Computed values

Q: What does r2SCAN meta-GGA give for S substituting for Co at the coincidence interface of B20 CoSi(001) with bcc Ta(110) (most stable site, one solute atom per 1.15 nm², matched at 6:15 surface cells, rotated by 1°, Ta strained by 2.7% and -3.2%) (remark: an idealized interface, with no sites tried inside the Ta; r2SCAN probably overstates its magnetism; a lower, rearranged form isn't counted; the host has moments that may be an artifact; the interface was relaxed in a higher electronic state)?
A: The d_min(S-Co) at the S solute is 2.17 Å, the d_min(S-Ta) at the S solute is 2.36 Å, the d_min(S-Si) at the S solute is 2.54 Å, the Bader charge of solute S is -1.27 e and the sulfur solute atomic volume from Voronoi analysis is 13.8 Å3.